DFT results

Compound  Symmetry  Case  Method  Remark  Result
NiTeS  P3m1  -  DFT-LDA  doubtful: it includes the strain energy of another functional's geometry  energy of formation -0.32 eV/atom
K2HF  P4/mmm  Cs substituting for K (next to 4 F and 2 H), 1 in 16  HSE06 hybrid DFT  -  computed widest gap near the Fermi level 4.890 eV; computed gap between filled and empty levels 4.890 eV
(100)-oriented Ti5WZn2 surface  I4/mmm, No. 139  d_slab = 9.0 Å  HISS  doubtful: it includes the strain energy of another functional's geometry  surface energy 2.31 J/m2
glaserite K3NaS2O8  -  neutral interstitial H, 28-atom simulation cell, with respect to the elemental phases  SCAN  doubtful: it includes the strain energy of another functional's geometry  defect formation energy 2.59 eV
VPd11  Cmmm  (010) surface, 5.8 Å film  DFT (PBEsol)  -  work function 5.04 eV
(11-20)-oriented InAlAsSb surface  R3m, No. 160  d_slab = 8.6 Å  DFT-LDA  doubtful: it includes the strain energy of another functional's geometry  surface energy 0.59 J/m2
(110)-oriented Sr2MgBi2 surface  Cmc21, No. 36  d_slab = 14.1 Å  HISS  -  computed band gap 0.99 eV
W4S4TeSe3  Cm  -  r2SCAN+D3(BJ)  -  energy of formation -0.70 eV/atom
FeRhCo2  I-4m2  (100) surface, 7.2 Å film  PBEsol+DMFT  -  largest lasting moment of a d shell in the paramagnet 2.745 μB; largest instantaneous moment of a d shell 2.912 μB
Ca2Ag3AuGe2S4Se4  P2  -  TM  -  mean electron mass 0.31 m_e
CaZnSi  P63/mmc  (11-20) surface, 8.4 Å film  r2SCAN+rVV10  -  electron affinity 3.35 eV
TiMo2Ge6  C222, No. 21  neutral Ge monovacancy (next to 5 Ge, 2 Mo and 3 Ti), cell size N_atoms = 36  r2SCAN meta-GGA  -  mean outward shift of the defect site's first shell of neighbours -0.063 Å; largest shift of a host atom 0.233 Å
Ni6InSn  P-6m2, No. 187  neutral interstitial B, 24-atom simulation cell, with respect to the elemental phases  HSE06 hybrid DFT  doubtful: it includes the strain energy of another functional's geometry  defect formation energy -1.01 eV
ScNb2Si2  P4/mbm, No. 127  neutral Si monovacancy, cell size N_atoms = 30  r2SCAN meta-GGA  -  density of states within about 0.4 eV of the Fermi level 0.632 states/eV per atom
BaRhPtIn2  P4/nmm  (100) surface, 7.0 Å film  HSE06 hybrid DFT  -  density of states within about 0.2 eV of the Fermi level 0.367 states/eV per atom
Fe5Ir  P4/mmm, No. 123  -  PET-OMat-S (machine-learned potential)  without LO-TO splitting  top optical phonon 294 cm-1
Mg10LaPd2  P-1, No. 2  neutral antisite Mg on the Pd sublattice, 26-atom simulation cell, with respect to the elemental phases  AM05  doubtful: it includes the strain energy of another functional's geometry  defect formation energy 1.23 eV
(110)-oriented ordered Sr0.5Ca1.5Ge surface  Pmc21, No. 26  d_slab = 12.8 Å  HSEsol+SOC  -  ionization energy 2.55 eV
Y5Sc4In4  P-1, No. 2  Ti-on-Sc substitution, 1-in-8 replacement  HSE06 hybrid DFT  doubtful: it includes the strain energy of another functional's geometry  substitution energy 0.59 eV
Ca2Pt3Cu  R-3m, No. 166  -  DFT (PBEsol)  -  density of states within about 0.4 eV of the Fermi level 0.506 states/eV per atom; shear modulus (Hill average) 57.98 GPa; Young's modulus (Hill average) 151.8 GPa; elastic constant C11 238.5 GPa; elastic constant C12 101.8 GPa; elastic constant C13 75.97 GPa
AuAg  P-6m2, No. 187  Cd-on-Au substitution, 12.5% Cd substitution  DFT (PBEsol)  -  density of states within about 0.4 eV of the Fermi level 0.271 states/eV per atom
SrNiIn  Pnma, No. 62  -  DFT (PBEsol)  -  density of states within about 0.4 eV of the Fermi level 0.647 states/eV per atom
In3Sn  P4/mmm, No. 123  neutral Sn monovacancy, cell size N_atoms = 32  r2SCAN+D3(BJ)  doubtful  density of states within about 0.4 eV of the Fermi level 0.460 states/eV per atom
MgNbOsGa  F-43m, No. 216  -  r2SCAN meta-GGA  -  hole mass (harmonic mean over directions) 0.451 m_e
MgZr6Al  P4/mmm, No. 123  Mn-on-Mg substitution, 1-in-4 replacement  HSE06 hybrid DFT  -  substitution energy -0.04 eV
Hg4SrZn3O8  R-3m, No. 166  -  MACE-MPA-0+D3(BJ) (machine-learned potential)  -  volume 15.2 Å³/atom
TiNbCN  I41md, No. 109  Ta-on-Nb substitution, 1-in-8 replacement  PET-OMat-S (machine-learned potential)  -  substitution energy -0.33 eV
ordered InP0.375As0.625  Cm, No. 8  -  r2SCAN+rVV10  -  computed widest gap near the Fermi level 0.427 eV; computed gap between filled and empty levels 0.427 eV
MnCo2Ga4  P4/mmm  neutral B interstitial, 28-atom cell  SOGGA11  -  density of states within about 0.4 eV of the Fermi level 0.647 states/eV per atom; spin polarisation near the Fermi level -3.68 %; largest spin moment on one atom 1.987 μB
NbVFe2  P4/mmm, No. 123  neutral Nb monovacancy, 32-atom simulation cell, with respect to the elemental phases  DFT (PBEsol)  doubtful: it relaxed to a cell whose proportions differ from the given one's by over 8%  defect formation energy 2.64 eV
SrZn2Al5  Immm  (010) surface, 11.0 Å film  MACE-MPA-0 (machine-learned potential)  -  surface energy 0.86 J/m2
SrCaRuCuZn6  Cm, No. 8  -  r2SCAN+SOC  -  density of states within about 0.4 eV of the Fermi level 0.415 states/eV per atom